| formula | theory | remark | log10(kf/s⁻¹) at 200 °C | log10(kf/s⁻¹) at 300 °C | log10(kf/s⁻¹) at 400 °C | log10 of the site-normalized backward rate constant in s⁻¹ at unit coverages, 300 °C |
|---|---|---|---|---|---|---|
| reaction RuCp(CO)* → Ru(Cp)* + CO* on Ru(10-15) | harmonic transition-state theory on r²SCAN+rVV10//rev-vdW-DF2 | the same calculation in rev-vdW-DF2 missed its lab check on barriers | 10.2 | 10.7 | 11.1 | 9.0 |
| bond scission of adsorbed SiHF that gives SiF* and H* on molybdenum (110) | harmonic transition-state theory on rev-vdW-DF2 | this method missed its lab check on barriers | 11.7 | 11.9 | 12.1 | 8.4 |